Simulation summary

* α-cristobalite SiO2 (101) with silanol number αOH = 4.9 nm⁻² (single silanols), Si atom (in Cl2Si; bonded to 2 Cl, and to 2 O of the surface) of the adsorbed product of the step O-H* + O-SiCl3* → (O)2SiCl2* + HCl (earlier: SiCl4 binds at O-H and loses Cl as HCl), adsorbed at a surface density of 0.61 × 10¹⁴ per cm²: r2SCAN on r2SCAN+rVV10 geometries (remark: the product may have lower forms) Bader effective charge of silicon in the ground state 3.09 e, QTAIM charge of Si in the presence of the core hole, including the hole's charge 2.95 e, adsorbate Bader electron gain in the core-hole state (overstates charge transfer) 0.42
* β-Si3N4(0001) with 6.0 NH2 and 6.0 NH per nm², Si atom (in H5N2Si; bonded to 2 H and N, and to N of the surface) of the adsorbed product of the step N-SiH2Cl* + N2H4 → N-SiH2(NHNH2)* + HCl (earlier: SiH2Cl2 binds at N-H and loses Cl as HCl), coverage 0.67 per nm²: r2SCAN on r2SCAN+rVV10 geometries (remark: the product may have lower forms) Bader effective charge of silicon in the ground state 2.87 e, QTAIM charge of Si in the presence of the core hole, including the hole's charge 2.45 e, adsorbate Bader electron gain in the core-hole state (overstates charge transfer) 0.35